## aqueous half-reaction [MoOCl2(OH)(H2O)2] + H⁺ + e⁻ ⇌ [MoOCl2(H2O)3]
ωB97M-V/C-PCM//B3LYP-D4 with no outer waters results
remark: the same calculation in ωB97M-V/SMD missed its lab check
standard redox potential (vs. SHE): 0.13 V

## Si(111) with one H on each top Si atom, etch step H2O2(g) → H2O (near the surface, with no covalent bond to it) + O (on its neighbour Si and the site's own Si), with the surface's Si-Si (the named bond) parted (the first reaction of H2O2 near the Si-Si back bond of (*Si)3SiF), simulation cell with a 1.15 nm² cross-section parallel to the surface
rev-vdW-DF2//r²SCAN+rVV10 results
remark: r2SCAN+rVV10 missed its lab check on barriers; another bond may react more easily
barrier height measured from the adsorbed state: 0.62 eV
saddle-point energy relative to the separated reactants: 0.38 eV
Ea,rev: 4.94 eV
Ea,overall (largest rise from any state to a later one): 0.62 eV

## amorphous-phase InGaZnO4, O atom (neighbours Ga at 1.84 Å (which has 3 O), Zn at 1.95 Å (5 O), Zn at 1.98 Å (5 O); 2.53 Å from the defect) at an O vacancy (charge 0; the missing O was bonded to 1 In, 1 Ga and 2 Zn; nearest metals Ga at 1.5 Å, Zn at 1.7 Å, In at 2.3 Å, Zn at 2.6 Å and Zn at 3.3 Å)
DFT-r2SCAN results
remark: such values missed their lab check; a learned potential made the glass
C_Q (e²qQ/h) of ¹⁷O: -3.73 MHz
asymmetry parameter η of the electric field gradient tensor: 0.85

## thermal ALD of TiAl on Al-terminated γ-TiAl(110) from TiCpCl3, then AlH(CH3)2, doses: 10 Pa for 2 s then 100 Pa for 10 s, with 5 s purges
a mean-field microkinetic model on optB88-vdW//rev-vdW-DF2 (worse than guessing on published processes) results
remark: this model missed its lab check; the model has no sink for the precursor's carbon, so any that stays limits growth; the cycles deposit an excess of the co-reactant's metal, with solid C favoured; the co-reactant alone keeps depositing its own metal
net Al loading per cycle at T = 400 °C: 57 atoms/nm²
net Ti loading per cycle at T = 400 °C: 0.0065 atoms/nm²

## one Pt atom on free-standing monolayer 1H-WSe2 with two neighbouring Se vacancies in the upper face
r²SCAN+rVV10 results
remark: this method missed its lab check
E_ads at the most favorable site, referenced to the isolated atom, positive for binding: 6.16 eV
most favorable site energy measured from bulk platinum: -0.05 eV
relative energy of the deepest site (zero: adatom on pristine sheet): -3.47 eV

## monolayer SnTe in the SnS structure, at +4% strain along the zigzag axis with the other axis held, uniform polarization reversal at fixed lattice
r²SCAN+rVV10 results
remark: not checked against measurements
polarisation switching barrier: 1.28 meV per 4-atom cell

## gas-phase dissociation InH2(SMe)⁺ → InH2 + SMe⁺
ωB97M-V//ωB97X-D3(BJ) results
remark: not checked against measurements
dissociation energy D_0: 3.83 eV

## SiO2 on (001) silicon (model 3), Si dangling bond (backed by three Si, a centre of the Pb family) with added SH near the interface, distance from interface 1 into the Si: 0.9 Å
DFT-r2SCAN results
remark: one site in one model; the site was built around H, so may be tight; a lower structure may be missing; not checked against measurements
dissociation energy into the defect plus a free SH radical (positive if bound), charge 0 conserved: 3.02 eV
binding energy (positive if bound) relative to a free SH radical (Fermi level at the VBM of Si): 3.02 eV
binding energy (positive if bound) relative to a free SH radical (Fermi level at mid-gap of Si): 3.02 eV
binding energy (positive if bound) relative to a free SH radical (Fermi level at the CBM of Si): 2.85 eV

## the aqueous half-reaction [Ti(OH)4(H2O)2] + H⁺ + e⁻ ⇌ [Ti(OH)3(H2O)3]
PBE0-D3(BJ)/SMD//B3LYP-D4 with no outer waters results
remark: the same calculation in ωB97M-V/SMD missed its lab check; the method's mean absolute error on like measurements is 0.38 V
standard redox potential (vs. SHE): -0.50 V

## N-covered Ir(111) at a coverage of 3.9 N atoms/nm², starting from the clean surface, simulation cell with a 0.76 nm² cross-section parallel to the surface
r²SCAN+rVV10 results
remark: from a provisional projection
⟨ICOHP⟩ of intact Ir–Ir back bonds, before modification, surface Ir sites taking up 1 added N: -1.53 eV
final-state average ICOHP of the unbroken back bonds to Ir of surface Ir atoms having 1 added N neighbors: -1.32 eV

## TiO2 in its rutile form, monodomain P42/mnm phase in a (001) film, in-plane lattice taken 25% of the way from unstrained to that of SnO2, ideal rutile axes a ≤ b, fixed cell at 0 K
DFT (LDA) results
remark: the same calculation in r2SCAN+rVV10 missed its lab check; undoped rutile TiO2 comes out much too soft
mean static relative permittivity: 353
static dielectric constant εs normal to the film plane: 499
static εr (E ∥ a): 280
static dielectric tensor component εbb: 280
static dielectric constant along c: 499

## polar o-ZrO2 with 9.38% of the cations replaced by Be and 4.69% of the O sites left vacant as compensation, relaxed lattice parameters and positions (zero stress), one Zr29Be3O61 SQS, no configurational averaging
r²SCAN+rVV10 results
remark: a more distorted form of the stress-free polar phase is lower
effective CN of Be: 3.3
mean interatomic distance from Be to its bonded neighbors: 1.602 Å
effective CN of Zr: 6.4
mean interatomic distance from Zr to its bonded neighbors: 2.132 Å
effective CN of O: 3.0
mean interatomic distance from O to its bonded neighbors: 2.060 Å

## Mo(110) with one threefold-site O atom per two top-layer Mo atoms (2×1 periodicity), surface Mo atom (bonded to O and 10 Mo, and to C of the adsorbate; 1.1 Å below the adsorbate-free surface's top heavy atom; one of 2 alike) beside reacted GaMe3 (split into C2H6Ga (on O) and CH3 (on Mo)), θ = 0.89 nm⁻²
PBEsol ΔSCF on r²SCAN+rVV10 geometries results
remark: its lab check passed, but had no case like this; other products may be lower
molybdenum 3d5/2 electron binding energy below the Fermi level after calibration against a single experimental peak: 228.11 eV
Mo 3d5/2 binding energy shift relative to the substrate peak: 0.21 eV

## wurtzite AlN alloyed with In and Lu at 8.33% and 8.33% of the cation sites, respectively, relaxed lattice parameters and positions (zero stress), one Al40In4Lu4N48 SQS, no configurational averaging
DFT (LDA) results
remark: not checked against measurements
a lattice parameter: 3.170 Å
c: 5.044 Å

## the gas-phase dissociation c-C4H6F2 → C4H5F2 (SMILES FC1(F)[CH]CC1) + H, parent molecule: 1,1-difluorocyclobutane
ωB97M-V//ωB97X-D3(BJ) results
remark: not checked against measurements
bond dissociation energy at 0 K: 4.29 eV

## monoclinic HfO2 (P2_1/c, no. 14), H interstitial neighboring a Ca dopant on a Hf site (H_i–Ca_Hf), charge -1, C1 symmetry, atom: the defect's H, with 1 O, 1 Ca and 1 Hf as neighbours
DFT-r2SCAN results
largest principal self-force constant with all other atoms frozen: 34.9 eV/Å²
self-force constant along the middle principal axis with the rest of the lattice frozen: 5.71 eV/Å²
self-force constant along the softest principal axis with the rest of the lattice frozen: 2.14 eV/Å²
EZP(H) − EZP(D) in the harmonic approximation: 90 meV